Calculated properties

* zinc-blende InP (F-43m), Be on In's site next to Si on In's site, charge 0, Cs symmetry, local vibrational mode: the 7th highest of 12 found about its light atoms, mostly of atoms other than the defect's Be and Si, in a phonon gap: DFT (r2SCAN) (remark: further local modes may be missing; the cell may be too small) share of the mode's kinetic energy (on a P 2.33 Å from the defect's Si) 0.22, share of the mode's kinetic energy (on a P 2.34 Å from the defect's Si) 0.18, share of the mode's kinetic energy (on a P 2.32 Å from the defect's Si, the higher in share of 2 such) 0.11, share of the mode's kinetic energy (on a P 2.32 Å from the defect's Si, the lower in share of 2 such) 0.10, share of the mode's kinetic energy (on a P 2.31 Å from the defect's Be) 0.08, share of the mode's kinetic energy (on a P 2.24 Å from the defect's Be, the higher in share of 2 such) 0.07
* wurtzite GaN, As_N–B_Ga pair, charge +2, C1 symmetry, local vibrational mode: the 2nd highest of 8: DFT (r2SCAN) share of the mode's kinetic energy (on the defect's B) 0.68, share of the mode's kinetic energy (on an N 1.55 Å from the defect's B) 0.15, share of the mode's kinetic energy (on an N 1.54 Å from the defect's B) 0.07, share of the mode's kinetic energy (on an N 1.53 Å from the defect's B) 0.04, angle of the motion from the c axis (for the defect's B) 52 degrees
* β-SiC, N_i, 3C polytype, charge -1, C1 symmetry, local vibrational mode: the highest of 2: DFT (r2SCAN) share of the mode's kinetic energy (on the defect's N) 0.66, share of the mode's kinetic energy (on a C 1.43 Å from the defect's N) 0.26, share of the mode's kinetic energy (on a Si 1.61 Å from the defect's N) 0.06, angle of the motion from a ⟨111⟩ direction (for the defect's N) 2 degrees
* ordered Hf0.5Zr0.5O2 (Pc), W_Hf–H_i pair, polar orthorhombic phase, Hf and Zr in alternate (001) planes, charge 0, C1 symmetry, local vibrational mode: the 3rd highest of 3: DFT (r2SCAN) share of the mode's kinetic energy (on the defect's H) 0.95
* zinc-blende AlAs (F-43m), Be on Al's site next to a vacancy of As, charge 0, C3v symmetry, local vibrational mode: the highest of 2, 2-fold degenerate: DFT (r2SCAN) share of the mode's kinetic energy (on the defect's Be) 0.92, share of the mode's kinetic energy (on an As 2.22 Å from the defect's Be, the highest in share of 3 such) 0.02, share of the mode's kinetic energy (on an As 2.22 Å from the defect's Be, the 2nd highest in share of 3 such) 0.02, share of the mode's kinetic energy (on an As 2.22 Å from the defect's Be, the 3rd highest in share of 3 such) 0.02
* zinc-blende ZnTe, H_i–H_i pair, charge 0, nearly D2d symmetry, local vibrational mode: the 4th highest of 4, a hindered rotation of H2, far from harmonic, degenerate, in a phonon gap: DFT (r2SCAN) share of the mode's kinetic energy (on a nearby Zn, the 4th highest in share of 4 such) 0.07, angle of the motion from a ⟨110⟩ direction (for one of the defect's two H) 9 degrees
* zinc-blende Si0.5Ge0.5, B_Ge–P_Ge pair, an ordered alloy, charge 0, Cs symmetry, local vibrational mode: the 6th highest of 10, mostly of atoms other than the defect's B and P, in a phonon gap: DFT (r2SCAN) share of the mode's kinetic energy (on a Si 2.10 Å from the defect's B, the highest in share of 3 such) 0.37, share of the mode's kinetic energy (on a Si 2.12 Å from the defect's B) 0.10, share of the mode's kinetic energy (on a Si 2.39 Å from the defect's P) 0.07, share of the mode's kinetic energy (on a Si 2.36 Å from the defect's P, the higher in share of 2 such) 0.05, share of the mode's kinetic energy (on a Si 2.36 Å from the defect's P, the lower in share of 2 such) 0.05, share of the mode's kinetic energy (on a Si 2.10 Å from the defect's B, the 2nd highest in share of 3 such) 0.03
* α-Al2O3, C_Al–Cl_O pair, charge +1, C1 symmetry, local vibrational mode: the 3rd highest of 3: DFT (r2SCAN) (remark: may lie within the host's longitudinal optical band) share of the mode's kinetic energy (on the defect's C) 0.32, share of the mode's kinetic energy (on an O 1.42 Å from the defect's C) 0.20, share of the mode's kinetic energy (on an O 1.41 Å from the defect's C) 0.17, share of the mode's kinetic energy (on an O 1.36 Å from the defect's C) 0.15, angle of the motion from the c axis (for the defect's C) 83 degrees
* hexagonal GeO2, Si_Ge–Si_Ge pair, charge 0, C1 symmetry, local vibrational mode: the 7th highest of 16, shared by the defect's Si and Si, in a phonon gap: DFT (r2SCAN) share of the mode's kinetic energy (on one of the defect's two Si) 0.32, share of the mode's kinetic energy (on the other of the defect's two Si) 0.30, share of the mode's kinetic energy (on an O 1.62 Å from the defect's Si, the highest in share of 3 such) 0.16, share of the mode's kinetic energy (on an O 1.63 Å from the defect's Si, the highest in share of 3 such) 0.05, share of the mode's kinetic energy (on an O 1.62 Å from the defect's Si, the 2nd highest in share of 3 such) 0.04, share of the mode's kinetic energy (on an O 1.62 Å from the defect's Si, the 3rd highest in share of 3 such) 0.03
* romarchite (SnO), Na_Sn–H_i pair, charge 0, C1 symmetry, local vibrational mode: the 2nd highest of 3, a bend or wag of H across its bond to O: DFT (r2SCAN) share of the mode's kinetic energy (on the defect's H) 0.96, share of the mode's kinetic energy (on an O 0.98 Å from the defect's H) 0.03, angle of the motion from the c axis (for the defect's H) 73 degrees
* cubic GaAs, Be_Ga–Sn_Ga pair, charge 0, Cs symmetry, local vibrational mode: the 3rd highest of 3: DFT (r2SCAN) share of the mode's kinetic energy (on the defect's Be) 0.93, share of the mode's kinetic energy (on an As 2.30 Å from the defect's Be) 0.04, angle of the motion from a ⟨111⟩ direction (for the defect's Be) 14 degrees
* wurtzite ZnO (P6_3mc), Al_Zn–Sn_Zn pair, charge +1, Cs symmetry, local vibrational mode: the 7th highest of 7, in a phonon gap: DFT (r2SCAN) (remark: the structure may be metastable in r2SCAN) share of the mode's kinetic energy (on a nearby O) 0.03, angle of the motion from the c axis (for the defect's Al) 21 degrees
* 2H-WS2 (P6_3/mmc), C_S–C_S pair, 2H polytype, at the measured lattice, charge -1, D3h symmetry, local vibrational mode: the 3rd highest of 5, shared by the defect's C and C: DFT (r2SCAN) share of the mode's kinetic energy (on the other of the defect's two C) 0.48, share of the mode's kinetic energy (on one of the defect's two C) 0.48, angle of the motion from the c axis (for the other of the defect's two C) 2 degrees
* m-ZrO2, Ta_Zr–H_i pair, charge -1, C1 symmetry, local vibrational mode: the 2nd highest of 3: DFT (r2SCAN) share of the mode's kinetic energy (on the defect's H) 0.95, share of the mode's kinetic energy (on an O 2.15 Å from the defect's H) 0.03
* cubic GaP, N_P–Vac_P pair, charge +1, C1 symmetry, local vibrational mode: the highest of 3, mainly a stretch of Ga-N: DFT (r2SCAN) share of the mode's kinetic energy (on the defect's N) 0.91, share of the mode's kinetic energy (on a Ga 1.97 Å from the defect's N) 0.07, angle of the motion from a ⟨111⟩ direction (for the defect's N) 19 degrees
* 2H-WSe2 (P63/mmc), O on Se's site next to Ta on W's site, 2H polytype, at the measured lattice, charge -1, Cs symmetry, local vibrational mode: the 2nd highest of 4: DFT (r2SCAN) share of the mode's kinetic energy (on the defect's O) 0.96, share of the mode's kinetic energy (on a W 2.07 Å from the defect's O) 0.02, angle of the motion from the c axis (for the defect's O) 90 degrees